{"formula": "non-crystalline Al–O (40 at.% Al and 60 at.% O)", "case": "I substituting for O (IO), mean of the individual site values", "xc": "DFT-HSE06", "remark": "this method failed its lab check; a learned potential made the glass; the carrier often lies away from the defect", "(0/1+) charge transition level above the VBM [eV]": 5.13, "donor ionization energy (0/1+) [eV]": 0.34, "acceptor ionization energy (1-/0) [eV]": 4.35, "(1-/0) charge transition level below the CBM [eV]": 1.11, "(1-/1+) charge transition level above the VBM [eV]": 4.74, "(1-/1+) charge transition level below the CBM [eV]": 0.72}
{"formula": "amorphous In2Ga2ZnO7", "xc": "r²SCAN+rVV10", "remark": "a learned potential made the glass", "high-frequency dielectric constant": 4.09, "static dielectric constant": 15.3}
{"formula": "non-crystalline Ge0.49Te0.28Se0.23", "xc": "r²SCAN+rVV10", "remark": "a learned potential made the glass", "harmonic heat capacity at 500 K [J/g·K]": 0.275, "harmonic heat capacity at 600 K [J/g·K]": 0.276}
{"formula": "non-crystalline HfScSiOxNy (Hf:Sc:Si = 75:20:5, O:N = 50:50)", "xc": "r²SCAN+rVV10", "remark": "a learned potential made the glass", "density ρ [g/cm^3]": 8.66}
{"formula": "non-crystalline Al0.71Si0.15Ca0.14O1.505", "xc": "r²SCAN+rVV10", "remark": "a learned potential made the glass; this method failed its lab check; its conductivities tend to be low", "Allen-Feldman thermal conductivity at 600 K [W m⁻¹ K⁻¹]": 1.43}
{"formula": "non-crystalline silicon-nitrogen (42.9 at.% Si and 57.1 at.% N)", "case": "Bi substituting for Si (BiSi)", "xc": "DFT-HSE06", "remark": "this method failed its lab check in oxides; a learned potential made the glass", "standard deviation of the (+1/0) charge transition level above the VBM across sites [eV]": 0.60, "standard deviation of the (0/-1) charge transition level above the VBM across sites [eV]": 0.42, "standard deviation of the (+1/-1) charge transition level above the VBM across sites [eV]": 0.50}
{"formula": "amorphous Zr67Si33 oxide", "xc": "r²SCAN+rVV10", "remark": "a learned potential made the glass", "Cahill-Pohl minimum thermal conductivity at 300 K [W m⁻¹ K⁻¹]": 1.0, "high-temperature minimum thermal conductivity (Cahill model) [W m⁻¹ K⁻¹]": 1.2, "longitudinal sound velocity [km/s]": 5.54, "shear-wave velocity V_S [km/s]": 3.05}
{"formula": "non-crystalline Hf–Si–O (16.7 at.% Hf, 16.7 at.% Si and 66.7 at.% O)", "case": "Al substituting for Si (AlSi), mean of the individual site values", "xc": "DFT-r2SCAN", "remark": "the same calculation in HSE06 failed its lab check; a learned potential made the glass", "acceptor ionization energy (1-/0) [eV]": 0.52}
{"formula": "amorphous Ge27Si5Se47Te21", "xc": "r²SCAN+rVV10", "remark": "a learned potential made the glass", "harmonic heat capacity at 100 K [J/g·K]": 0.201, "harmonic heat capacity at 150 K [J/g·K]": 0.239, "harmonic heat capacity at 200 K [J/g·K]": 0.259, "harmonic heat capacity at 250 K [J/g·K]": 0.270, "harmonic heat capacity at 300 K [J/g·K]": 0.276, "harmonic heat capacity at 400 K [J/g·K]": 0.284}
{"formula": "non-crystalline Si0.71La0.19Sr0.1O1.805", "xc": "r²SCAN+rVV10", "remark": "a learned potential made the glass; this method failed its lab check; its conductivities tend to be low", "Allen-Feldman thermal conductivity at 600 K [W m⁻¹ K⁻¹]": 0.813}
{"formula": "non-crystalline Nb0.33Al0.29Ti0.2Ge0.18O2.02", "xc": "r²SCAN+rVV10", "remark": "a learned potential made the glass", "density ρ [g/cm^3]": 4.09}
{"formula": "amorphous C38Si38H24 at 2.109 g/cm³", "xc": "r²SCAN+rVV10", "remark": "a learned potential made the glass; this method failed its lab check; its conductivities tend to be low", "Allen-Feldman thermal conductivity at 100 K [W m⁻¹ K⁻¹]": 0.350, "Allen-Feldman thermal conductivity at 150 K [W m⁻¹ K⁻¹]": 0.533, "Allen-Feldman thermal conductivity at 200 K [W m⁻¹ K⁻¹]": 0.664, "Allen-Feldman thermal conductivity at 250 K [W m⁻¹ K⁻¹]": 0.758, "Allen-Feldman thermal conductivity at 400 K [W m⁻¹ K⁻¹]": 0.912, "Allen-Feldman thermal conductivity at 500 K [W m⁻¹ K⁻¹]": 0.962}
{"formula": "amorphous La2Si2O7", "case": "Gd on La's site, mean over sites", "xc": "DFT-HSE06", "remark": "this method missed its lab check; a learned potential made the glass; only 2 of 6 sites gave a value", "E_t − E_V, vertical transition -1 → 0 [eV]": 3.99, "vertical charge transition level below the CBM, charge -1 to 0 [eV]": 1.97}
{"formula": "amorphous As39Se55S6", "xc": "r²SCAN with HSE06's shift", "remark": "a learned potential made the glass; this method failed a lab check: Tauc gap, between like materials", "calculated E_g (Tauc) [eV]": 1.665}
{"formula": "amorphous Pb50Bi20Ba10Te20 oxide", "xc": "r²SCAN+rVV10", "remark": "a learned potential made the glass", "harmonic heat capacity at 100 K [J/g·K]": 0.144, "harmonic heat capacity at 150 K [J/g·K]": 0.181, "harmonic heat capacity at 200 K [J/g·K]": 0.207, "harmonic heat capacity at 250 K [J/g·K]": 0.225, "harmonic heat capacity at 300 K [J/g·K]": 0.238, "harmonic heat capacity at 400 K [J/g·K]": 0.253}
{"formula": "amorphous Al56Hf44 oxynitride with 13% N", "xc": "r²SCAN+rVV10", "remark": "a learned potential made the glass; this method failed its lab check; its conductivities tend to be low", "Allen–Feldman (AF) thermal conductivity at T = 300 K [W m⁻¹ K⁻¹]": 0.895, "thermal diffusivity D at T = 300 K [mm²/s]": 0.358}